ωB97M-V//ωB97X-D3(BJ) gives electron-impact ion-pair formation from gas-phase Si2H3 giving SiH2Si⁺ and H⁻ (parent molecule: disilenyl radical) (remark: not checked against measurements) a 0 K thermochemical threshold energy of 9.70 eV.
PBE0-D3(BJ)//ωB97X-D3(BJ) gives the gas-phase dissociative electron attachment e⁻ + RuOCl3 → RuOCl2 + Cl⁻ (remark: not checked against measurements; a ground state's spin is unsure) a 0 K thermochemical threshold energy of -1.12 eV.
B2GP-PLYP-D3(BJ)//ωB97X-D3(BJ) gives the gas-phase ion-pair formation e⁻ + AuMe3 → AuMe2⁻ + CH3⁺ + e⁻ (remark: not checked against measurements) a 0 K thermochemical threshold energy of 8.83 eV.
B2GP-PLYP-D3(BJ)//ωB97X-D3(BJ) predicts that the GaFBr⁺ + F + 2e⁻ channel in electron ionization of gaseous GaF2Br (remark: not checked against measurements) has a 0 K thermochemical threshold energy of 13.52 eV.
PBE0-D3(BJ)//ωB97X-D3(BJ) predicts that the gas-phase dissociative electron attachment e⁻ + SiCl2(OtBu) → SiCl(OtBu) + Cl⁻ (remark: not checked against measurements) has a 0 K thermochemical threshold energy of -0.61 eV.
PBE0-D3(BJ)//ωB97X-D3(BJ) gives the gas-phase ion-pair formation e⁻ + GaCl(OH)2 → GaCl(OH)⁺ + OH⁻ + e⁻ (remark: not checked against measurements) a 0 K thermochemical threshold energy of 10.54 eV.
B2GP-PLYP-D3(BJ)//ωB97X-D3(BJ) gives electron-impact ion-pair formation from gas-phase AlCl(NH2) giving Al(NH2)⁺ and Cl⁻ (remark: not checked against measurements) a 0 K thermochemical threshold energy of 8.15 eV.
B2GP-PLYP-D3(BJ)//ωB97X-D3(BJ) predicts that the gas-phase dissociative ionization e⁻ + GaH2(NH2) → GaH2⁺ + NH2 + 2 e⁻ (remark: not checked against measurements) has a 0 K thermochemical threshold energy of 10.95 eV.